Computed values

According to r2SCAN, K3SbS4 in Cmc21 has a hole Fröhlich coupling constant of 3.9 and an electron polaron coupling constant α of 3.0.

At the r2SCAN level, InAlN2 in Pna21 shows a hole Fröhlich coupling constant of 1.4 and an electron polaron coupling constant α of 0.51.

At the r2SCAN level, half-Heusler BiRhTi shows a hole Fröhlich coupling constant of 0.32 and an electron polaron coupling constant α of 0.29.

At the r2SCAN level, In2TeSe4 in I4/m shows a hole Fröhlich coupling constant of 2.4 and an electron polaron coupling constant α of 0.64.

According to r2SCAN, Cd4TeSe3 in Pmm2 has a hole Fröhlich coupling constant of 0.85 and an electron polaron coupling constant α of 0.34.

According to r2SCAN, NaHg2O2I in P6222 has a hole Fröhlich coupling constant of 4.0 and an electron polaron coupling constant α of 1.9.

At the r2SCAN level, ordered Ga0.2Al0.8Sb in Imm2, no. 44 shows a hole Fröhlich coupling constant of 0.11 and an electron polaron coupling constant α of 0.079.

According to r2SCAN, beta-GaAgO2 (remark: By 300 K the gap moves by over half of itself, which is too much for a theory of second order) has a hole Fröhlich coupling constant of 5.6 and an electron polaron coupling constant α of 0.97.

At the r2SCAN level, Bi2BaO6 in P-31m, no. 162 shows a hole Fröhlich coupling constant of 6.1 and an electron polaron coupling constant α of 2.1.

According to r2SCAN, theta-Al2O3 has a hole Fröhlich coupling constant of 4.8 and an electron polaron coupling constant α of 1.6.

At the r2SCAN level, tetragonal rutile SnO2 shows a hole Fröhlich coupling constant of 2.6 and an electron polaron coupling constant α of 1.0.

According to r2SCAN, Ga8SbAs7 in F-43m has a hole Fröhlich coupling constant of 0.12 and an electron polaron coupling constant α of 0.044.

At the r2SCAN level, Ba2GeSe4 in P21/m, no. 11 shows a hole Fröhlich coupling constant of 3.0 and an electron polaron coupling constant α of 2.4.

According to r2SCAN, alpha-SnSe in Pnma has a hole Fröhlich coupling constant of 0.49 and an electron polaron coupling constant α of 0.41.

According to r2SCAN, MgB9N in R-3m has a hole Fröhlich coupling constant of 1.9 and an electron polaron coupling constant α of 1.1.

According to r2SCAN, Lu4Hf3O12 in P-1 has a hole Fröhlich coupling constant of 6.1 and an electron polaron coupling constant α of 3.1.

At the r2SCAN level, huntite-type YAl3B4O12 shows a hole Fröhlich coupling constant of 15 and an electron polaron coupling constant α of 6.5.

At the r2SCAN level, ZrSe3 in P21/m, no. 11 shows a hole Fröhlich coupling constant of 0.46 and an electron polaron coupling constant α of 0.54.

At the r2SCAN level, TiZnF6 in R-3, no. 148 shows a hole Fröhlich coupling constant of 7.8 and an electron polaron coupling constant α of 14.

At the r2SCAN level, α-YSF shows a hole Fröhlich coupling constant of 1.9 and an electron polaron coupling constant α of 1.4.

According to r2SCAN, ordered In0.125Ga0.875As in F-43m, no. 216 has a hole Fröhlich coupling constant of 0.16 and an electron polaron coupling constant α of 0.053.

According to r2SCAN, Sc6WO12 in R-3 has a hole Fröhlich coupling constant of 3.2 and an electron polaron coupling constant α of 6.3.

At the r2SCAN level, β-ZnP2 shows a hole Fröhlich coupling constant of 0.21 and an electron polaron coupling constant α of 0.16.

At the r2SCAN level, zircon-type ScPO4 in I41/amd, no. 141 shows a hole Fröhlich coupling constant of 4.3 and an electron polaron coupling constant α of 6.2.